DFT results

With DFT-r2SCAN, we obtain for Mn3Sc2Si [#194] an elastic modulus c11 of 171 GPa, an elastic modulus c12 of 24.0 GPa, an elastic modulus c13 of 31.9 GPa, an elastic modulus c33 of 187 GPa and an elastic modulus c44 of 68.1 GPa.

With DFT-r2SCAN, we obtain for KCuThS3 [Cmcm] an elastic modulus c11 of 102 GPa, an elastic modulus c12 of 17.3 GPa, an elastic modulus c13 of 16.8 GPa, an elastic modulus c22 of 35.4 GPa, an elastic modulus c23 of 17.0 GPa and an elastic modulus c33 of 121 GPa.

Calculations on Cu4Pt2Sr3 [#12] with DFT-r2SCAN yield an elastic modulus c46 of 1.5 GPa.

With DFT-r2SCAN, we obtain for AlGa2Sc3 [#123] an elastic modulus c11 of 98.3 GPa, an elastic modulus c12 of 73.4 GPa, an elastic modulus c13 of 75.6 GPa, an elastic modulus c33 of 93.5 GPa, an elastic modulus c44 of 82.0 GPa and an elastic modulus c66 of 82.3 GPa.

With DFT-r2SCAN, we obtain for Cr4WSc [#216] an elastic modulus c11 of 324 GPa, an elastic modulus c12 of 178 GPa and an elastic modulus c44 of 96.1 GPa.

With DFT-r2SCAN, we obtain for Ba3Pb2B3O9Cl [#20] an elastic modulus c44 of 28.4 GPa, an elastic modulus c55 of 31.6 GPa and an elastic modulus c66 of 23.5 GPa.

Calculations on BaZnMn2F8 [P2/m] with r²SCAN+U yield an elastic modulus c46 of 11.6 GPa.

With DFT-r2SCAN, we obtain for La2H3P3O9 [#62] an elastic modulus c11 of 117 GPa, an elastic modulus c12 of 44.4 GPa, an elastic modulus c13 of 56.8 GPa, an elastic modulus c22 of 94.1 GPa, an elastic modulus c23 of 29.9 GPa and an elastic modulus c33 of 148 GPa.

With DFT-r2SCAN, we obtain for ordered LaGa0.5Al1.5 [#25] an elastic modulus c44 of 52.6 GPa, an elastic modulus c55 of 58.7 GPa and an elastic modulus c66 of 53.2 GPa.

Calculations on PdCoAg2F6 [#2] with r²SCAN+U yield an elastic modulus c11 of 87.9 GPa, an elastic modulus c12 of 60.8 GPa, an elastic modulus c13 of 54.2 GPa, an elastic modulus c22 of 70.6 GPa, an elastic modulus c23 of 40.2 GPa and an elastic modulus c33 of 76.0 GPa.

With DFT-r2SCAN, we obtain for RhFeYGe2 [#119] an elastic modulus c11 of 185 GPa, an elastic modulus c12 of 93.5 GPa, an elastic modulus c13 of 99.3 GPa, an elastic modulus c33 of 189 GPa, an elastic modulus c44 of 57.8 GPa and an elastic modulus c66 of 40.6 GPa.

Calculations on InMg2Y8 [#12] with DFT-r2SCAN yield an elastic modulus c11 of 105 GPa, an elastic modulus c12 of 20.7 GPa, an elastic modulus c13 of 13.8 GPa, an elastic modulus c22 of 86.3 GPa, an elastic modulus c23 of 20.7 GPa and an elastic modulus c33 of 96.7 GPa.